First-principles data

When near-interfacial V_O in model 2 of an amorphous SiO₂/InGaZnO₄ bilayer, both layers amorphous (1.2 Å into the a-InGaZnO₄ from interface 1) is calculated with TASK (remark: one site in one model; a metastable level in HSE06; the same calculation in HSE06 missed its lab check), the trap energy E_T − E_V for the +1/0 transition, with respect to the a-InGaZnO₄ valence band is 1.24 eV.
When tungsten substituting for gallium together with added hydrogen near the amorphous Al₂O₃/amorphous InGaZnO₄ interface (0.5 Å into the a-InGaZnO₄ from interface 1) is calculated with HSE06 hybrid DFT (remark: one site in one model; one charge is only metastable; the glass itself may hold the carrier; the passivant doesn't stay bonded at the defect; includes a wider rearrangement of the stack; this method missed its lab check), the trap energy E_T − E_V for the +4/+2 transition, with respect to the a-InGaZnO₄ valence band is 3.01 eV.